Computed values

the gas-phase protolysis YCl3 + CH3OH → Y(CH3O)Cl2 + HCl by PBE0-D3(BJ)//ωB97X-D3(BJ) (remark: the same calculation in ωB97M-V missed its lab check on transition metals' reaction enthalpies) -> enthalpy of reaction at 298 K 32.5 kJ mol⁻¹
the gas-phase insertion TiBr4 + SiHCl → Ti(SiHBrCl)Br3 by PBE0-D3(BJ)//ωB97X-D3(BJ) (remark: the same calculation in ωB97M-V missed its lab check on transition metals' reaction enthalpies) -> enthalpy of reaction at 298 K -137.5 kJ mol⁻¹